Computed values

Formula  Space group  System  Theory  Calculated bandgap [eV]
SbH4I  P4/nmm, tetragonal  -  HSE06+D3  4.1
CaAuZn3  I4mm  -  DFT-HSE06  0.0
RaBi2O6  C2/m, monoclinic  -  DFT-HSE06  2.6
Pd2Au2AgCu2  C2/m  (001) surface, 5.9 Å film  DFT-HSE06  0.0
Cs2PoAt6  Fm-3m, cubic  (111) surface, 20.7 Å film  HISS  2.0
Mn5FePt2Ni8  P-1, triclinic  -  DFT-r2SCAN  0.0
Zr4NbN4  I4/m, tetragonal  (100) surface, 3.5 Å film  DFT-HSE06  0.0
Mg2PbF6  P-31m, trigonal  (11-20) surface, 10.6 Å film  DFT-HSE06  6.7
Ba2SrIn2As4  C2/m, monoclinic  (010) surface, 6.5 Å film  DFT-PBEsol  0.2
TiNiCu2  -  (010) slab, about 8 Å thick (on the ordered crystal's own axes)  DFT-HSE06  0.0
NaO  Immm, orthorhombic  (100) surface, 12.5 Å film  DFT-PBEsol  1.5
Sc4AuGa3  P4/mmm, tetragonal  (110) surface, 9.4 Å film  DFT-PBEsol  0.0